| compound | symmetry | theory | result | lab value |
|---|---|---|---|---|
| CuMgPdSn | #216 | DFT-r2SCAN | electronic DOS in a window of about ±0.2 eV centered on the Fermi energy 0.233 states/eV per atom; avg. Fermi velocity vF 11.64 10⁵ m/s | - |
| gold | - | vdW-DF2 | electronic DOS in a window of about ±0.2 eV centered on the Fermi energy 0.299 states/eV per atom; avg. Fermi velocity vF 13.47 10⁵ m/s; shear modulus (VRH average) 13.04 GPa; E_VRH 37.67 GPa; C11 120.2 GPa; C12 111.2 GPa | shear modulus = 27 GPa (approximate value), Young's modulus = 78 GPa (293 K), C11 = 186 GPa (single crystal, 298 K, adiabatic), C12 = 157 GPa (fcc, single crystal, 298 K) |